First-principles data

* Pt3Cu5 [R-3m]: HSE06 density of electronic states g(E) within roughly 0.4 eV on either side of the Fermi level 0.343 states/eV per atom
* Mg3RhAl3Si2 [P31m], neutral interstitial boron, 54-atom cell: BEEF-vdW density of electronic states g(E) within roughly 0.4 eV on either side of the Fermi level 0.304 states/eV per atom
* PdNiGa [P4/nmm]: HSE12 density of electronic states g(E) within roughly 0.4 eV on either side of the Fermi level 0.333 states/eV per atom
* Mg14GaSn [P-6m2], neutral interstitial nitrogen, 32-atom cell: optB86b-vdW density of electronic states g(E) within roughly 0.4 eV on either side of the Fermi level 0.405 states/eV per atom
* Mg3Y3IrAgCu [P3], neutral iridium-on-magnesium antisite, 27-atom cell: rev-vdW-DF2 density of electronic states g(E) within roughly 0.4 eV on either side of the Fermi level 0.702 states/eV per atom
* BaPt4Ge12 [Im-3], silver substituting for platinum, 1 in 8: r2SCAN density of electronic states g(E) within roughly 0.4 eV on either side of the Fermi level 0.455 states/eV per atom
* V3GaC2 [P63/mmc], Ge substituting for Ga, 1 in 8: LDA density of electronic states g(E) within roughly 0.4 eV on either side of the Fermi level 0.579 states/eV per atom
* SnNb2MoS8 [P3m1], neutral vacant sulfur site (site 7 of 8), 36-atom cell: rVV10 density of electronic states g(E) within roughly 0.4 eV on either side of the Fermi level 0.513 states/eV per atom, largest on-site spin moment 0.379 μ_B
* Rh3Ga5 [P-1], lead substituting for gallium (site 3 of 5), 1 in 20: HSE06 density of electronic states g(E) within roughly 0.4 eV on either side of the Fermi level 0.239 states/eV per atom
* TaPd3 [P2_1/m], copper substituting for palladium (site 4 of 4), 1 in 24: PBEsol density of electronic states g(E) within roughly 0.4 eV on either side of the Fermi level 0.438 states/eV per atom
* CuTi2Sb3 [P-4m2], germanium substituting for antimony (5-fold site), 1 in 12: vdW-DF2 density of electronic states g(E) within roughly 0.4 eV on either side of the Fermi level 0.726 states/eV per atom
* Ta3CrSe8 [P-6m2], antimony substituting for tantalum (site 2 of 2), 1 in 9: HSE06 (remark: not the ground state) density of electronic states g(E) within roughly 0.4 eV on either side of the Fermi level 0.282 states/eV per atom, spin polarisation in the vicinity of the Fermi level 16.31 %, largest on-site spin moment 3.160 μ_B
* RuCo5Cu2 [P-6m2]: HSE06 density of electronic states g(E) within roughly 0.4 eV on either side of the Fermi level 0.454 states/eV per atom, spin polarisation in the vicinity of the Fermi level -42.34 %, largest on-site spin moment 2.080 μ_B
* NbW5Mo2 [I4/mmm]: SG4 density of electronic states g(E) within roughly 0.4 eV on either side of the Fermi level 0.454 states/eV per atom
* TaRu6Al5 [C2/m], gold substituting for ruthenium (next to 7 Al, 6 Ru and 1 Ta), 1 in 18: PBEsol density of electronic states g(E) within roughly 0.4 eV on either side of the Fermi level 0.552 states/eV per atom
* La8AuZn2 [P-1], neutral vacant zinc site, 33-atom cell: HSE06 density of electronic states g(E) within roughly 0.4 eV on either side of the Fermi level 0.946 states/eV per atom